Crystal	Space group	System	Method	Result	measured
TlI	I4/mmm	under +1% of biaxial strain in the (001) plane	hybrid DFT (HSE06)	calculated widest gap in the density of states around E$_F$ 2.939 eV; calculated energy separation between the highest filled and lowest empty states 2.939 eV	unstrained TlI (Cmcm): band gap = 2.79 eV
AgSiF6	P-1	sheet, 1 layer	PBE+D3(BJ)	heat of formation -2.3 eV atom⁻¹	-
In$_2$PSb	Cm	-	DFT-PBE	heat of formation -0.1 eV atom⁻¹	-
NbV$_5$Ga$_2$	P-4m2	-	SevenNet-0 (machine-learned potential)	volume per atom 14 Å^3/atom	-